## orthorhombic Mo₆Ta₂TiZr (No. 38)
MACE-MPA-0 (machine-learned potential) results
V/N: 16.8 Å³/atom

## rhombohedral Fe₂NaIO₆ (No. 146)
DFT-HSE06 results
calculated smallest direct gap: 3.362 eV
largest atomic spin magnetic moment: 4.068 μB

## rhombohedral PbBrI (No. 166)
SevenNet-0+D3(BJ) (machine-learned potential) results
lowest zone-center optical phonon frequency (negative if imaginary): 15.34 cm-1

## orthorhombic AlGa₃InN₅ (No. 44)
DFT-r2SCAN results
remark: without LO-TO splitting
maximum zone-center phonon frequency (no LO-TO splitting): 752 cm-1

## monoclinic Sn₂Be₂P₃Sb (No. 5)
DFT-HSE06 results
E_f: -0.19 eV atom⁻¹

## hexagonal Ni₆GeSi₂ (No. 189)
SevenNet-0 (machine-learned potential) results
GH: 42.91 GPa
Hill-averaged Young's modulus: 119.4 GPa
single-crystal elastic constant C11: 244.1 GPa
single-crystal elastic constant C12: 169.1 GPa
single-crystal elastic constant C13: 164.7 GPa
single-crystal elastic constant C33: 190.3 GPa

## tetragonal Be₄CsP₃ (No. 123)
LAK results
V/N: 17.3 Å³/atom

## tetragonal SnLaAg (No. 129)
DFT-PBEsol results
phonon-induced electrical resistivity parallel to the basal plane at 300 K: 46.86 uOhm cm
c-axis electron-phonon resistivity at 300 K: 103.0 uOhm cm
electron-phonon coupling constant λ: 0.226
electron mean free path (EMFP) at 300 K: 6.683 nm